Computed values

(0001)-oriented α-quartz (SiO2) with 9.7 × 10¹⁴ geminal surface hydroxyls per cm², etch step (*O)2SiF2 + H2O(g) + H2O(g) → (*O)SiF2(OH) + *OH + H2O(g) (H2O breaking the Si-O back bond, with a second H2O as the proton's relay), periodic slab with a lateral area of 1.44 nm² by HSE06-D3(BJ)//r²SCAN+rVV10 with a ωB97M-V cluster correction (remark: not checked against measurements; a better way to the gas may need less) → desorption energy of the gaseous product 0.59 eV